Zr3Br2Cl4 (#156) | r2SCAN+D3(BJ) | directionally averaged hole effective mass (harmonic mean) 0.645 m_e
ICl3 (iodine trichloride) (#2) | vdW-DF-cx | directionally averaged hole effective mass (harmonic mean) 2.371 m_e
ordered GaAs0.125P0.375Sb0.5 (#5) | SOGGA11 | directionally averaged hole effective mass (harmonic mean) 0.142 m_e
Ga2F3 (#12), at 4 GPa | LDA (remark: doubtful) | directionally averaged hole effective mass (harmonic mean) 1.957 m_e